Simulation summary

Compound	System	Functional	Remark	Log10 of the net rate per site in s⁻¹, ignoring competing reactions (250 °C)	Log10 of the net rate per site in s⁻¹, ignoring competing reactions (400 °C)	Log10 of the net rate per site in s⁻¹, ignoring competing reactions (550 °C)
amorphous Si3N4 film surface with NH2 and NH site densities of 4.3 and 4.3 nm⁻², respectively	reaction [C11H19O2]* + MoO2Cl2 → Cl* + [C11H19O2]MoO2Cl at a full inhibitor layer of 2,2,6,6-tetramethyl-3,5-heptanedione (enol) (bound by Hthd + NH2* → C11H19O2* + NH3; 1.7 per nm²), less one molecule per cell,, 1.16 nm² cell, gas at 10 Pa	transition-state theory on optB88-vdW//r2SCAN+rVV10	not checked against measurements; its edge-sharing tetrahedra may be unusually reactive; one patch of a glass that a learned potential made; the reference layer relaxed to a lower form; the slab has a lower form; with estimated vibrations	-15.9	-12.4	-10.1